Calculated properties

* Ba2SnAl [R3m]: PET-OMat-S (machine-learned potential) (remark: without LO-TO splitting) highest Γ-point phonon frequency 260 cm^-1
* CoPt5Zn4 [P4/mmm]: DFT-PBEsol volume 13.8 Å³ per atom
* In2AlAs3 [Cmcm]: DFT-PBEsol volume 21.2 Å³ per atom
* Ni5In2 [Cccm], ε_biax = -1.5% in the (001) plane: DFT-r2SCAN volume 13.1 Å³ per atom
* Pd3Au [Cmmm]: EAM (force field) volume 15.3 Å³ per atom
* K2MoF6 [P-3m1]: DFT-PBEsol total magnetic moment per atom 0.22 μB/atom
* TiMoSe2Te2 [P3m1], ε_biax = +0.8% in the (0001) plane: rev-vdW-DF2 (remark: doubtful: the average over energy may be far from the value at the Fermi level itself, and can even change the other way) electronic density of states near the Fermi level (within about 0.2 eV) 0.361 states/eV per atom
* In2Te3 [Cmc21], +1% biaxial strain in the (001) plane, other dimensions held: HSE06+D3 calculated band gap 0.80 eV [experiment: unstrained In2Te3 (α, F-43m): band gap 1.2 eV (0 K)]